When a Si atom (in C3H9O4Si; bonded to H and 2 O, and to O of the surface) of the adsorbed product of the step O-SiHMe(OEt)* + O3 → O-SiH(OEt)(OOOMe)* (earlier: SiHMe(OEt)2 binds at O-H and loses OEt as EtOH) on α-cristobalite SiO2(101) with 4.9 single silanols per nm² (coverage 0.61 per nm²) is calculated with HSE06 ΔSCF on r2SCAN+rVV10 geometries (remark: its lab check passed, but had no case like this; the product may have lower forms), the Si 2p3/2 BE (vs. E_vac of the adsorbate-free surface, one-point calibration to experiment) is 108.14 eV and the Si 2p3/2 BE shift from the substrate signal is -0.55 eV.